Q: What does r2SCAN give for the (010) surface of CoNiGe2 (Pmc21) (17.6 Å film)?
A: The electronic density of states near the Fermi level (within about 0.2 eV) is 0.337 states/eV per atom.

Task: estimate the PET-MAD-S 1.6+D3(BJ) (machine-learned potential) result for the (11-20) surface of Zr2IrAuSn2 (R3m) (6.8 Å film).
Answer: surface energy γ 1.97 J m-2

Task: estimate the PBE+D3 result for the (010) surface of diaspore (HAlO2) (Pnma) (7.1 Å film) (remark: doubtful: it includes the strain energy of another functional's geometry).
Answer: surface energy γ 1.94 J m-2
Experiment gives HAlO2 (boehmite, Cmcm) a mean surface energy of 0.5 J/m² (surface enthalpy).

Q: What does PBE+D3(BJ) give for the (010) surface of In2GaP2As (Imm2) (4.2 Å film)?
A: The E_vac − E_CBM is 3.89 eV.

Task: estimate the PBEsol+D3 result for an isolated sheet of Ga₂TeSe (No. 160) (3 layers) (remark: doubtful).
Answer: E_vac − E_CBM 3.69 eV

Task: estimate the LDA result for Pb₄SeSTe₂ (No. 10) (remark: doubtful: it includes the strain energy of another functional's geometry).
Answer: ΔE_mix vs. R3̄m Pb₂SeTe and R3̄m Pb₂STe 2.562 meV/atom

Task: estimate the SCAN result for beta-silicon nitride.
Answer: computed bandgap energy 4.95 eV
Experiment gives Si3N4 (amorphous) a band gap of 5.0 eV (298 K).

Q: What does PBE+D3(BJ) give for MoWSe₃Te (No. 156)?
A: The a-axis length is 3.332 angstrom and the length of lattice vector c is 26.00 angstrom.

Q: What does PBEsol give for a neutral vacancy on the O sublattice (next to 3 Al and 1 Cu) in AlGaCu₂O₄ (No. 164) (32-atom cell)?
A: The mean outward NN displacement Δr around the defect is -0.100 angstrom and the largest host-atom relaxation distance is 0.383 angstrom.

Task: estimate the PBE0@PBE result for the (112̄0) face of Mg₃SSe₂ (No. 156) (4.1 Å film).
Answer: E_vac − E_CBM 2.65 eV

Q: What does PBE give for Sn₃SiGe₄ (No. 215)?
A: The electronic density of states near the Fermi level (within about 0.4 eV) is 0.070 states/eV per atom.

Q: What does SCAN give for rock-salt hafnium carbide (remark: doubtful: it includes the strain energy of another functional's geometry)?
A: The formation energy is -1.09 eV atom⁻¹.
As measured, HfC (Fm-3m) has a formation enthalpy of -55 kcal/mol (cubic face-centered).